With PET-MAD (a learned potential), we obtain for a 3-fold supercell of the copper Σ3(111) grain boundary containing an open-site vacancy and substitutional sulfur on the compressed site an energy of segregation per defect of -0.207 eV, a grain boundary formation energy of 0.767 J/m² and a volume expansion per unit boundary area of 1.38 Å.